DFT results

the gas-phase dissociation CF3CH2⁺ (rearranged) → CF3CH + H⁺, parent molecule: 2,2,2-trifluoroethyl radical / ωB97M-V//ωB97X-D3(BJ) (remark: not checked against measurements) / dissociation energy at 0 K: 9.38 eV
gas-phase dissociation AlF3(NCMe)⁻ → AlF2(NCMe)⁻ (as loosely held pieces) + F, NCMe: acetonitrile / ωB97M-V//ωB97X-D3(BJ) (remark: not checked against measurements) / dissociation energy at 0 K: 6.26 eV
the gas-phase dissociation HfCl2(OH)2⁻ → HfCl2(OH) + OH⁻ / ωB97M-V//ωB97X-D3(BJ) (remark: not checked against measurements) / dissociation energy at 0 K: 4.24 eV
POCl + Cl⁺ dissociation channel of isolated POCl<sub>2</sub>⁺ / ωB97M-V//ωB97X-D3(BJ) (remark: not checked against measurements) / dissociation energy at 0 K: 5.72 eV
gas-phase dissociation AlHMe2⁺ → AlMe2⁺ + H / ωB97M-V//ωB97X-D3(BJ) (remark: not checked against measurements) / dissociation energy at 0 K: 0.48 eV
the gas-phase dissociation GaBr3(PMe3)⁻ → GaBr3⁻ + PMe3 / ωB97M-V//ωB97X-D3(BJ) (remark: not checked against measurements) / dissociation energy at 0 K: 0.39 eV
gas-phase dissociation SiF3(acac)⁻ → SiF2(acac)⁻ + F, acac: acetylacetonato / ωB97M-V//ωB97X-D3(BJ) (remark: not checked against measurements) / dissociation energy at 0 K: 5.83 eV
gas-phase dissociation ZnCl2(SMe2)⁻ → ZnCl2⁻ + Me2S / ωB97M-V//ωB97X-D3(BJ) (remark: not checked against measurements) / dissociation energy at 0 K: 0.29 eV
the gas-phase dissociation MgFCl⁻ → MgF⁻ + Cl / ωB97M-V//ωB97X-D3(BJ) (remark: not checked against measurements) / dissociation energy at 0 K: 4.17 eV
the gas-phase dissociation TiF4(NCMe)⁺ (rearranged) → TiF4⁺ + MeCN, NCMe: acetonitrile / ωB97M-V//ωB97X-D3(BJ) (remark: not checked against measurements) / dissociation energy at 0 K: 3.94 eV
NF<sub>2</sub> + Cl⁺ dissociation channel of isolated NF<sub>2</sub>Cl⁺ / ωB97M-V//ωB97X-D3(BJ) (remark: not checked against measurements) / dissociation energy at 0 K: 3.32 eV
gas-phase dissociation BMeBr⁻ → BBr + CH3⁻ / ωB97M-V//ωB97X-D3(BJ) (remark: not checked against measurements) / dissociation energy at 0 K: 3.62 eV
gas-phase dissociation W(NtBu)(NMe2)⁻ → W(NtBu) + NMe2⁻ / ωB97M-V//ωB97X-D3(BJ) (remark: not checked against measurements; a ground state's spin is unsure) / dissociation energy at 0 K: 4.08 eV
gas-phase dissociation AlMe3(NHMe2)⁺ → AlMe2(NHMe2)⁺ + CH3 / ωB97M-V//ωB97X-D3(BJ) (remark: not checked against measurements) / dissociation energy at 0 K: 0.51 eV
AlCl + O⁺ dissociation channel of isolated AlOCl⁺ / ωB97M-V//ωB97X-D3(BJ) (remark: not checked against measurements) / dissociation energy at 0 K: 8.11 eV
gas-phase dissociation GeH2(C2H4)⁻ (rearranged) → GeH2⁻ + C2H4 / ωB97M-V//ωB97X-D3(BJ) (remark: not checked against measurements) / dissociation energy at 0 K: 0.07 eV
gas-phase dissociation of the weakly bound complex AlCl(NH3)⁻ into Al(NH3) and Cl⁻ / ωB97M-V//ωB97X-D3(BJ) (remark: not checked against measurements; a structure keeps a stray imaginary mode; the ion is at best metastable; a dipole-bound anion wouldn't show in this basis) / dissociation energy at 0 K: 1.46 eV
loss of S⁻ from gaseous MoSCl<sub>3</sub>⁻ to give MoCl<sub>3</sub> / ωB97M-V//ωB97X-D3(BJ) (remark: not checked against measurements; unsure, as CCSD(T) disagrees) / dissociation energy at 0 K: 4.90 eV
gas-phase dissociation ZnEt(SMe)⁺ → Zn(SMe) + C2H5⁺ / ωB97M-V//ωB97X-D3(BJ) (remark: not checked against measurements) / dissociation energy at 0 K: 2.37 eV
the gas-phase dissociation SbCl2(OEt)⁻ → SbCl2 + OEt⁻ / ωB97M-V//ωB97X-D3(BJ) (remark: not checked against measurements) / dissociation energy at 0 K: 2.99 eV
gas-phase dissociation Mo(NtBu)Cl2⁺ → MoCl2 + NtBu⁺ (rearranged) / ωB97M-V//ωB97X-D3(BJ) (remark: not checked against measurements) / dissociation energy at 0 K: 2.81 eV
gas-phase dissociation Ta(O)Me3⁺ → TaMe3⁺ + O / ωB97M-V//ωB97X-D3(BJ) (remark: not checked against measurements) / dissociation energy at 0 K: 5.14 eV
gas-phase dissociation GeF4(OH2)⁺ (in loosely held pieces) → GeF4 + H2O⁺ / ωB97M-V//ωB97X-D3(BJ) (remark: not checked against measurements; DFT may falsely share the charge between the ion's pieces) / dissociation energy at 0 K: 0.89 eV
gas-phase dissociation GaH2(OMe)⁻ → GaH(OMe) + H⁻ / ωB97M-V//ωB97X-D3(BJ) (remark: not checked against measurements) / dissociation energy at 0 K: 2.81 eV
the gas-phase dissociation TaI2⁻ → TaI + I⁻ / ωB97M-V//ωB97X-D3(BJ) (remark: not checked against measurements; a ground state's spin is unsure) / dissociation energy at 0 K: 2.98 eV
the gas-phase dissociation Sn(OH)(dmap)⁺ → Sn(OH)⁺ + dmap, dmap: 1-dimethylamino-2-propoxo / ωB97M-V//ωB97X-D3(BJ) (remark: not checked against measurements) / dissociation energy at 0 K: 3.02 eV
gas-phase dissociation CHF2CHF2⁻ (in loosely held pieces) → CHF2CHF⁻ (as loosely held pieces) + F, parent molecule: 1,1,2,2-tetrafluoroethane / ωB97M-V//ωB97X-D3(BJ) (remark: not checked against measurements; the ion is at best metastable) / dissociation energy at 0 K: 2.71 eV
gas-phase dissociation AlCl2(NC4H8)⁺ → AlCl2 + NC4H8⁺ (rearranged), ligand: pyrrolidino / ωB97M-V//ωB97X-D3(BJ) (remark: not checked against measurements) / dissociation energy at 0 K: 1.11 eV
gas-phase dissociation GeH2(py)⁻ → GeH2⁻ + pyridine, py: pyridine / ωB97M-V//ωB97X-D3(BJ) (remark: not checked against measurements) / dissociation energy at 0 K: 0.61 eV
the gas-phase dissociation BMe3(OH2)⁻ (in loosely held pieces) → BMe2(OH2)⁻ (as loosely held pieces) + CH3 / ωB97M-V//ωB97X-D3(BJ) (remark: not checked against measurements; the ion is at best metastable; a dipole-bound anion wouldn't show in this basis) / dissociation energy at 0 K: 3.17 eV
BH<sub>2</sub>(NCO)⁺ → NCO⁺ + BH<sub>2</sub> (gas phase) / ωB97M-V//ωB97X-D3(BJ) (remark: not checked against measurements) / dissociation energy at 0 K: 7.03 eV
gas-phase cleavage of the parent ion PHBr<sub>2</sub>⁺ into the fragment ion PHBr⁺ and atomic Br / ωB97M-V//ωB97X-D3(BJ) (remark: not checked against measurements) / dissociation energy at 0 K: 2.08 eV